Calculated properties

Hf₀.₅Zr₀.₅O₂:(La,Ta) in the polar Pca2₁ phase, on 3.12% and 3.12% of cation sites respectively, zero stress, single Hf₁₅Zr₁₅LaTaO₆₄ SQS cell, homogeneous polarization switching with polar and spacer layers interchanged by GGA-PBEsol (remark: not checked against measurements; another path to the same state is lower) -> transition-state energy for polarization switching, relative to the initial polar state 82.4 meV per formula unit
ZrO₂:(Gd,Ta) in the polar Pca2₁ phase, on 12.5% and 12.5% of cation sites respectively, zero stress, single Zr₂₄Gd₄Ta₄O₆₄ SQS cell, homogeneous polarization switching with polar and spacer layers interchanged by HSE06 on r2SCAN+rVV10 geometries (remark: not checked against measurements) -> transition-state energy for polarization switching, relative to the initial polar state 22.1 meV per formula unit
W-doped polar orthorhombic (Pca2_1) Hf₀.₅Zr₀.₅O₂ with W on 6.25% of the cation sites and compensating vacancies on 3.12% of the cation sites, zero pressure, single Zr₁₅Hf₁₄W₂O₆₄ SQS realization, lowest switching path found with all atoms free to move independently, 32 f.u. by r2SCAN+rVV10 (remark: not checked against measurements) -> transition-state energy for polarization switching, relative to the initial polar state 33.1 meV per formula unit
(Zn, Hf)-codoped w-AlN with Zn on 25% and Hf on 25% of cation sites, zero stress, one Al₂₄Zn₁₂Hf₁₂N₄₈ SQS supercell, coherent switching path through the planar layered-hexagonal structure by HSE06 on r2SCAN+rVV10 geometries (remark: not checked against measurements) -> transition-state energy for polarization switching, relative to the initial polar state 113.5 meV per formula unit
ZnO in the wurtzite structure, biaxially strained (+1%) (0001) film, coherent polarization reversal through the layered hexagonal phase by RPA@r2SCAN on r2SCAN+rVV10 geometries (remark: not checked against measurements) -> transition-state energy for polarization switching, relative to the initial polar state 222.1 meV per formula unit
Hf₀.₅Zr₀.₅O₂:(Ga,Ta) in the polar Pca2₁ phase, on 3.12% and 3.12% of cation sites respectively, zero stress, one Hf₁₅Zr₁₅GaTaO₆₄ SQS supercell, coherent switching, oxygen moving across the cation planes, Pbcm pathway by GGA-PBEsol (remark: not checked against measurements) -> transition-state energy for polarization switching, relative to the initial polar state 148.2 meV per formula unit, relative energy of the reversed state (initial state = 0, dopants not redistributed) -0.5 meV per formula unit, half of the polarisation reversal 2P_s along the c-axis 69.4 μC/cm2
polar orthorhombic (Pca21) HfO₂, stress-free, uniform polarization reversal through the tetragonal structure by r²SCAN (remark: not checked against measurements) -> transition-state energy for polarization switching, relative to the initial polar state 84.6 meV per formula unit
wurtzite ZnO with Mg on 41.7% of the cation sites, stress-free, one quasi-random Zn28Mg20O48 cell, lowest unconstrained path found for polarization reversal in 48 formula units by LDA (remark: not checked against measurements; its saddle is one of uniform reversal) -> transition-state energy for polarization switching, relative to the initial polar state 42.6 meV per formula unit
polar o-HfO₂ with 12.5% of the cations replaced by Ce, zero pressure, single Hf₂₈Ce₄O₆₄ SQS realization, lowest switching path found with all atoms free to move independently, 32 f.u. by GGA-PBEsol (remark: not checked against measurements; its saddle is one of uniform reversal) -> transition-state energy for polarization switching, relative to the initial polar state 50.9 meV per formula unit
vacancy-compensated Mg-doped Pca2₁ HfO₂, Mg on 3.12% of cation sites and vacancies on 1.56% of O sites, (111) thin film, in-plane biaxial strain -2%, one Hf₃₁MgO₆₃ quasirandom supercell, homogeneous ferroelectric switching with the path passing through the tetragonal polymorph by r²SCAN (remark: not checked against measurements) -> transition-state energy for polarization switching, relative to the initial polar state 56.6 meV per formula unit, relative energy of the reversed state (initial state = 0, dopants not redistributed) 12.3 meV per formula unit, half of the polarisation reversal 2P_s along the c-axis 51.5 μC/cm2
vacancy-compensated Mg-doped Pca2₁ HfO₂, Mg on 6.25% of cation sites and vacancies on 3.12% of O sites, zero pressure, single Hf₃₀Mg₂O₆₂ SQS realization, uniform (no nucleation or domain walls) switching through the tetragonal phase by LDA (remark: not checked against measurements; the tetragonal structure is distorted) -> transition-state energy for polarization switching, relative to the initial polar state 42.6 meV per formula unit, relative energy of the reversed state (initial state = 0, dopants not redistributed) 3.5 meV per formula unit, half of the polarisation reversal 2P_s along the c-axis 48.9 μC/cm2
wurtzite-structure GaN with 16.7% of its cation sites occupied by Lu, Ga₄₀Lu₈N₄₈ SQS (one configuration), (0001) film strained biaxially by +3%, homogeneous +P to -P or reverse switching through the layered hexagonal structure by r2SCAN+rVV10 (remark: not checked against measurements) -> transition-state energy for polarization switching, relative to the initial polar state 315.7 meV per formula unit, relative energy of the reversed state (initial state = 0, dopants not redistributed) 0.1 meV per formula unit, half of the polarisation reversal 2P_s along the c-axis 109.9 μC/cm2
vacancy-compensated Ga-doped Pca2₁ Hf₀.₅Zr₀.₅O₂, Ga on 6.25% of cation sites and vacancies on 1.56% of O sites, (111)-oriented film at +2% biaxial strain, single Hf₁₅Zr₁₅Ga₂O₆₃ special quasirandom structure, lowest unconstrained polarization-switching path found for 32 formula units by GGA-PBEsol (remark: not checked against measurements; its saddle is one of uniform reversal) -> transition-state energy for polarization switching, relative to the initial polar state 24.9 meV per formula unit
cation–anion codoped Pca2₁ HfO₂ (Y on 3.12% of cation sites, F on 1.56% of anion sites), zero pressure, single Hf₃₁YO₆₃F SQS realization, uniform (no nucleation or domain walls) switching through the tetragonal phase by r²SCAN (remark: not checked against measurements) -> transition-state energy for polarization switching, relative to the initial polar state 82.4 meV per formula unit, relative energy of the reversed state (initial state = 0, dopants not redistributed) 3.0 meV per formula unit, half of the polarisation reversal 2P_s along the c-axis 50.3 μC/cm2
polar orthorhombic (Pca21) Hf0.5Zr0.5O2 with Y on 6.25% of the cation sites, Ti on 3.12% of the cation sites and compensating vacancies on 1.56% of the O sites, stress-free, one quasi-random Zr15Hf14Y2TiO63 cell, uniform polarization reversal through the tetragonal structure by LDA (remark: not checked against measurements) -> transition-state energy for polarization switching, relative to the initial polar state 27.3 meV per formula unit, relative energy of the reversed state (initial state = 0, dopants not redistributed) 1.9 meV per formula unit, half of the polarisation reversal 2P_s along the c-axis 51.0 μC/cm2
Hf₀.₅Zr₀.₅O₂ in the polar orthorhombic Pca2_1 structure with La replacing 6.25% and Ge replacing 3.12% of the cations, charge-balanced by vacancies on 1.56% of the O sites, zero pressure, single Zr₁₅Hf₁₄La₂GeO₆₃ SQS realization, uniform (no nucleation or domain walls) switching through the tetragonal phase by GGA-PBEsol (remark: not checked against measurements; includes an atom's hop to another site) -> transition-state energy for polarization switching, relative to the initial polar state 33.2 meV per formula unit, relative energy of the reversed state (initial state = 0, dopants not redistributed) -3.3 meV per formula unit, half of the polarisation reversal 2P_s along the c-axis 47.5 μC/cm2
wurtzite-structure GaN with 16.7% of its cation sites occupied by Gd, Ga₄₀Gd₈N₄₈ SQS (one configuration), (0001) film strained biaxially by -1%, homogeneous +P to -P or reverse switching through the layered hexagonal structure by HSE06 on r2SCAN+rVV10 geometries (remark: not checked against measurements) -> transition-state energy for polarization switching, relative to the initial polar state 496.4 meV per formula unit
wurtzite-structure ZnO with 16.7% of its cation sites occupied by Mg, (0001)-oriented film at +1% biaxial strain, single Zn₄₀Mg₈O₄₈ special quasirandom structure, lowest unconstrained polarization-switching path found for 48 formula units by HSE06 on r2SCAN+rVV10 geometries (remark: not checked against measurements) -> transition-state energy for polarization switching, relative to the initial polar state 53.1 meV per formula unit
HfO₂:(Sc,Ta) in the polar Pca2₁ phase, on 6.25% and 6.25% of cation sites respectively, zero pressure, single Hf₂₈Sc₂Ta₂O₆₄ SQS realization, lowest switching path found with all atoms free to move independently, 32 f.u. by r2SCAN+rVV10 (remark: not checked against measurements) -> transition-state energy for polarization switching, relative to the initial polar state 56.5 meV per formula unit
wurtzite GaN with Zn on 16.7% of the cation sites and Si on 16.7% of the cation sites, stress-free, one quasi-random Ga32Zn8Si8N48 cell, lowest unconstrained path found for polarization reversal in 48 formula units by LDA (remark: not checked against measurements) -> transition-state energy for polarization switching, relative to the initial polar state 113.7 meV per formula unit
vacancy-compensated Ca-doped Pca2₁ Hf₀.₅Zr₀.₅O₂, Ca on 3.12% of cation sites and vacancies on 1.56% of O sites, (111) thin film, in-plane biaxial strain -1%, one Zr₁₆Hf₁₅CaO₆₃ quasirandom supercell, homogeneous ferroelectric switching with the path passing through the tetragonal polymorph by r²SCAN (remark: not checked against measurements) -> transition-state energy for polarization switching, relative to the initial polar state 59.4 meV per formula unit, relative energy of the reversed state (initial state = 0, dopants not redistributed) 20.5 meV per formula unit, half of the polarisation reversal 2P_s along the c-axis 49.1 μC/cm2
polar orthorhombic ZrO₂ (space group Pca2_1) with compensating V_O on 1.56% of O sites and La on 6.25% of cation sites, the dopants filling adjacent cation planes normal to the b axis in turn, unstressed, Zr₃₀La₂O₆₃ simulation cell, uniform polarization switching through a tetragonal intermediate structure by GGA-PBEsol (remark: not checked against measurements) -> transition-state energy for polarization switching, relative to the initial polar state 37.3 meV per formula unit, relative energy of the reversed state (initial state = 0, dopants not redistributed) 20.0 meV per formula unit, half of the polarisation reversal 2P_s along the c-axis 47.7 μC/cm2
ZrO₂:Ge in the polar orthorhombic phase at 12.5% cation substitution, the dopants filling adjacent (100) cation planes in turn, unclamped Zr₂₈Ge₄O₆₄ supercell, homogeneous polarization inversion that interconverts the polar and nonpolar layers by HSE06 on r2SCAN+rVV10 geometries (remark: not checked against measurements) -> transition-state energy for polarization switching, relative to the initial polar state 28.3 meV per formula unit
cation–anion codoped Pca2₁ Hf₀.₅Zr₀.₅O₂ (La on 12.5% of cation sites, F on 6.25% of anion sites), zero pressure, single Hf₁₄Zr₁₄La₄O₆₀F₄ SQS realization, lowest switching path found with all atoms free to move independently, 32 f.u. by HSE06 on r2SCAN+rVV10 geometries (remark: not checked against measurements) -> transition-state energy for polarization switching, relative to the initial polar state 36.7 meV per formula unit